rhombohedral Be₇BAs₃ [No. 160] by r2SCAN -> total magnetic moment per atom 0.00 μB per atom
rhombohedral Eu₇O₇Br₄ [No. 160] by PBE -> volume per atom 21.4 Å^3/atom
tetragonal ZnPt₂W [No. 123] by r2SCAN -> G-modulus 104.1 GPa, E 272 GPa
orthorhombic Sm₃CBi [No. 63] by r2SCAN -> formation enthalpy -0.66 eV per atom
rhombohedral ZrYI₆ [No. 155] by HSE06 -> calculated VBM–CBM gap 1.65 eV
Zr4Ru [I4/m] by r2SCAN -> density ρ 7.46 g/cm³, cohesive energy E_c 6.08 eV per atom, DOS at the Fermi level 1.106 per eV per atom
Cs4Cd2Br3Cl5 [Pm] by HSE06 -> calculated smallest direct gap 5.08 eV
hexagonal Mo₃NaS₆ [No. 182] by r2SCAN (remark: the magnetic order is undecided) -> total magnetic moment per atom 0.00 μB per atom
monoclinic Cl₂·2H₂O [No. 5] by r2SCAN+D4 -> calculated smallest direct gap 3.58 eV
orthorhombic AlCo₂Si₂ [No. 63] by r2SCAN -> bulk modulus K 192 GPa
U5Ir3C [P63/mcm] by r2SCAN -> largest local moment 2.17 μ_B, J_s 0.71 T, magnitude of the spin polarization at the Fermi level 45 %, energetic preference for ferromagnetism over the lowest-lying alternative ordering 16 meV per magnetic atom
orthorhombic Al₂VO₆H₃ [No. 19] by r2SCAN+U+rVV10 (remark: the magnetic order is undecided) -> total magnetic moment per atom 0.00 μB per atom
Ba2Lu2S5 [Cmc21] by HSE06 -> calculated VBM–CBM gap 2.27 eV
monoclinic Na₆C₄N₄ [No. 12] by r2SCAN -> volume per atom 13.5 Å^3/atom
tetragonal Bi₂Ba₄Te [No. 139] by HSE06 -> calculated smallest direct gap 0.34 eV, density ρ 4.97 g/cm³, energy relative to the most stable decomposition products 292 meV per atom
rhombohedral Cu₅Sc₃Y₂Ge₅ [No. 160], spin polarization neglected by r2SCAN -> calculated VBM–CBM gap 0.00 eV